{"compound": "monoclinic Ca2Bi10O17", "space_group": "Cm", "method": "r2SCAN+rVV10", "energy above hull [meV/atom]": 92, "cohesive energy [eV/atom]": 4.23, "density [g/cm³]": 8.13, "formation energy with spin-orbit coupling [eV/atom]": -1.394}
{"compound": "triclinic C18H10F4", "space_group": "P-1", "method": "hybrid DFT (HSE06)", "theoretical least direct gap [eV]": 3.94, "theoretical band gap with spin-orbit coupling [eV]": 3.35}